DFT results

| Crystal | Space group | Functional | Remark | Mixing energy relative to Ba3V2O8 and Sr3V2O8 in the R-3m structure [meV/atom] |
|---|---|---|---|---|
| BaSr2V2O8 | R3m | PET-OMAD-S+D3(BJ) (machine-learned potential) | doubtful: the cell and its end members may not have kept one structure | 18.74 |